Simulation summary

Crystal & Space group & Functional & Result \\
\hline
GaVO4 & Pnc2 & r²SCAN & isotropic shear modulus μ (Hill approximation) 78.05 GPa; Hill Young's modulus E$_{H}$ 207.5 GPa; polycrystalline Poisson's ratio ν (Hill average) 0.329; longitudinal sound velocity v$_{l}$ (polycrystalline) 7.666 km s⁻¹; transverse sound velocity v$_{t}$ of the polycrystalline aggregate 3.869 km s⁻¹ \\
Hf2NiSi2 & C2/m & PET-OMat-S (machine-learned potential) & isotropic shear modulus μ (Hill approximation) 95.61 GPa; Hill Young's modulus E$_{H}$ 240.6 GPa; polycrystalline Poisson's ratio ν (Hill average) 0.258; longitudinal sound velocity v$_{l}$ (polycrystalline) 5.410 km s⁻¹; transverse sound velocity v$_{t}$ of the polycrystalline aggregate 3.088 km s⁻¹; θ$_{D}$ from the mean sound velocity 408.6 K \\